{"compound": "Zr4CuAl", "space_group": "I422", "method": "r2SCAN", "electrons outside the atoms per formula unit": 0.14}
{"compound": "Sc4CS", "space_group": "C2/m, No. 12", "method": "r2SCAN", "electrons outside the atoms per formula unit": 0.32}